Calculated properties

Compound	Space group	Case	Theory	Result
SbSe₂	C2/m, #12	-	r²SCAN+rVV10	volume per atom 27.4 Å^3/atom
ZnGa12O19	R-3	-	HSE06 hybrid DFT	computed minimum direct band gap 4.08 eV; computed band gap in the presence of spin-orbit coupling 3.96 eV
TlV3O9	Cc	(11-1) surface	r²SCAN+rVV10	surface formation energy 0.66 J m-2
RaTl₄Se₇	Pc, #7	no spin	r²SCAN+rVV10	formation energy from the elements -0.58 eV atom⁻¹